First-principles data

| Formula | System | Theory | Remark | ⁷¹Ga quadrupole coupling constant (C_Q) [MHz] |
|---|---|---|---|---|
| amorphous InGaZnO4 | Ga atom (bonded to 5 O; 3.10 Å from the defect) at interstitial H (charge +1; as a hydroxyl; nearest metals Zn at 2.3 Å, Zn at 2.3 Å, Zn at 2.5 Å, In at 2.6 Å and Ga at 2.9 Å) | HSE06 on r²SCAN geometries | such values missed their lab check; a learned potential made the glass; the sign means little, as η is near 1 | -11.1 |